Calculated properties

N absorbed interstitially just under the Si-terminated NiSi2(111) surface, least tightly bound of 3 adsorbed N per cell (5.9 per nm²), incorporated at its most favorable site up to 2.58 Å into the slab, with the others kept on the surface by rev-vdW-DF2 (remark: this method missed its lab check on pure metals; the layer reconstructs the surface, and other reconstructions may be lower) => ΔE vs. N(ads) -0.01 eV
Cu(100) with subsurface interstitial N, least tightly bound of 3 adsorbed N per cell (5.1 per nm²), incorporated at its most favorable site up to 2.15 Å into the slab, with the others kept on the surface by BEEF-vdW on rescaled rev-vdW-DF2 geometries (remark: the same calculation in rev-vdW-DF2 missed its lab check on pure metals; reference state: metastable, as a structure with two adatoms bonded lies lower) => ΔE vs. N(ads) 0.84 eV
subsurface N (interstitial) at stepped Mo(321), N coverage 5.4 atoms/nm² (3 per cell), most weakly bound atom at its most stable site 2.15–4.3 Å below the surface, the rest staying adsorbed by rev-vdW-DF2 (remark: this method missed its lab check on pure metals; a whole plane shifted sideways, so it may depend on the slab's size) => ΔE vs. N(ads) 1.60 eV
subsurface interstitial N under the Ru(10-11) surface, the most weakly bound atom of an adsorbed layer of 4.5 N atoms/nm² (3 per cell), with the others left on the surface, most stable site 2.15 to 4.3 Å deep by rev-vdW-DF2 (remark: this method missed its lab check on pure metals) => ΔE vs. N(ads) 2.39 eV
subsurface interstitial N under the Al-terminated NiAl(100) surface, the most weakly bound atom of an adsorbed layer of 4.5 N atoms/nm² (3 per cell), with the others left on the surface, most stable site up to 2.15 Å deep by RPBE on rescaled rev-vdW-DF2 geometries (remark: the same calculation in rev-vdW-DF2 missed its lab check on pure metals) => ΔE vs. N(ads) 1.87 eV